Relaxed structures from a DFT study of the gas-phase protolysis Rh(MeCp)(chd) + N2H4 → Rh(NH2NH)(chd) + MeCpH; MeCpH: 1-methylcyclopentadiene, chd: 1,3-cyclohexadiene

They can include metastable forms and fragments. Learned potentials proposed many of the starting structures.

The products' complex (12 C, 19 H, 2 N and 1 Rh atoms, singlet), relaxed in ωB97X-D3(BJ):
34
pbc="F F F"
Rh 0.086 0.148 -0.556
C 0.409 -1.428 3.968
H -0.561 -1.786 4.344
H 0.946 -2.282 3.523
H 1.006 -1.08 4.828
C 0.238 -0.342 2.952
C -0.909 0.13 2.421
H -1.917 -0.19 2.699
C -0.61 1.123 1.366
H -1.337 1.863 1.027
C 0.779 1.253 1.272
H 1.293 2.136 0.89
C 1.413 0.382 2.336
H 1.894 1.027 3.096
C 1.24 0.974 -2.093
H 2.299 1.202 -1.959
C 0.208 1.901 -1.713
H 0.463 2.844 -1.219
C -1.129 1.442 -1.823
H -1.901 2.078 -1.375
C -1.578 0.608 -3.011
H -1.863 1.274 -3.846
H -2.492 0.059 -2.735
C -0.474 -0.371 -3.453
H -0.857 -1.406 -3.458
H -0.155 -0.164 -4.491
C 0.728 -0.295 -2.522
H 1.47 -1.092 -2.659
N 0.733 -1.584 0.279
H 1.184 -2.143 -0.443
H 2.172 -0.318 1.957
N -0.669 -1.723 0.062
H -0.954 -2.425 -0.608
H -1.156 -1.814 0.946
